Simulation summary

Compound, Space group, lab value, Functional, Energy of formation [eV per atom]
Ba8Mn13Pd3O40, "P2/m, #10", -, r2SCAN+U, -2.1
CsMn2AsS, "P4/mmm, #123", -, r2SCAN+rVV10, -1.0
BaRh3P3, "Fmmm, #69", -, r2SCAN+rVV10, -1.0
Ba2Pd3O4Br2, I4/mmm, -, rev-vdW-DF2, -1.3
LuAuSi, P-6m2, -, r2SCAN, -0.8
Ca2Zn2HfN4, "C2/m, #12", -, r2SCAN, -0.9
BPS3, "R3, #146", -, r2SCANh, -0.3
NaAgIn2S4, "R-3m, #166", -, r2SCAN+rVV10, -0.8
BaAl2O4, P6322, "BaAl2O4 (hexagonal, P63): formation enthalpy -2324.2 kJ/mol (298 K)", HSE06, -3.2
MnAsO4, I41md, -, r2SCAN, -1.6
SrNi2Ga3, P6/mmm, -, r2SCAN, -0.4
Mg3B2, "P6_3/mmc, #194", -, r2SCAN, -0.1
RbNaSi2H6, "R-3, #148", -, r2SCAN, -0.1
LaTmS2, "R-3m, #166", -, r2SCAN, -2.3
MnCo2P, Fm-3m, -, r2SCAN, -0.3
Bi2HgF8, "C2/m, #12", -, r2SCAN, -2.3
SrY4Ge3, "P-6c2, #188", -, r2SCAN, -0.8
GdAu2Si2, "I4/mmm, #139", -, r2SCAN, -0.6
CuN2I, Pmn21, -, r2SCAN, -0.1
ScTiAs, "I4/mmm, #139", -, PBE, -1.0
Ni3BSb, Pm-3m, -, r2SCAN, 0.0
CaLaFeAs4, "Fmm2, #42", -, r2SCAN, -0.9
PrCr2B6, Immm, -, PBE, -0.5
Ta2NbO6, Immm, -, r2SCAN+D4, -2.9